{"formula": "MgY2O4", "sg": "Imma", "xc": "BEEF-vdW", "cell volume per atom [Å3/atom]": 14.4}
{"formula": "A15 Cr3Si", "case": "-2% biaxial strain in the (111) plane", "xc": "HSE06", "calculated bandgap energy [eV]": 0.00, "measured": "unstrained Cr3Si (A15, Pm-3n): band gap 0 eV (metallic, no gap)"}
{"formula": "rock salt YN", "sg": "Fm-3m", "case": "+3.6% shear strain between [001] and [110]", "xc": "r2SCAN", "min. optical phonon freq. at Γ (imag. as negative) [cm^-1]": 190.0}
{"formula": "SnSi3Ge4", "sg": "Pm", "xc": "HSEsol", "calculated bandgap energy [eV]": 0.83}
{"formula": "AlNb2Ru3", "sg": "P4/mmm", "xc": "BEEF-vdW", "average DOS within approximately ±0.2 eV of the Fermi level [states/eV per atom]": 0.905}
{"formula": "Au2MgCa", "sg": "P4/mmm", "case": "+2.4% shear strain between [100] and [001]", "xc": "vdW-DF", "calculated bandgap energy [eV]": 0.00}
{"formula": "Ag3Na2KSbP", "sg": "R3m", "xc": "r2SCAN+D4", "me* [m_0]": 0.26}
{"formula": "Sr2RuAlO6", "sg": "Fm-3m", "case": "+0.5% biaxial strain in the (001) plane", "xc": "PBEsol", "remark": "not the ground state", "average DOS within approximately ±0.2 eV of the Fermi level [states/eV per atom]": 0.325, "degree of spin polarisation around EF [%]": 10.56, "maximum atom-resolved spin moment [Bohr magnetons]": 1.316, "strain energy [meV per atom]": 0.558, "mean in-plane stress (negative in compression) [GPa]": 1.624}